Computed values

According to rev-vdW-DF2, inward diffusion of C at the Al-terminated Al3Ti(110) surface (1.4 C atoms/nm², from its most stable site on the surface to that up to 2.15 Å deep) (remark: not checked against measurements) has a rate prefactor (300 °C) of 7.7e+12 s⁻¹.

At the r2SCAN+rVV10 level, the reaction P(SiH3)3(g) → P(SiH3)2* + SiH3* (dissociative adsorption; the two halves go to the two atoms of one dimer) at whichever two nearby dimer atoms give the lowest path (bare Si and bare Si) on clean Si(001)-(2×1) (lateral cell area of 2.36 nm²) shows a P-Si distance at the transition state (a bond that the reaction forms) of 2.27 Å, a Si-Si distance at the transition state (a bond that the reaction forms) of 2.63 Å, a P-Si distance at the transition state (a bond that the reaction breaks) of 2.52 Å and a lower bound on the transition state's imaginary frequency of 205 cm-1.